zinc-blende SiGe (F-43m), interstitial F next to interstitial O, an ordered alloy, charge -1, Cs symmetry, local vibrational mode: the 6th highest of 7 found about its light atoms, in a phonon gap / DFT (r2SCAN) (remark: the defect has a further local mode, which wasn't calculated) / angle of the mode eigenvector to a ⟨100⟩ axis at the defect's fluorine atom: 25 °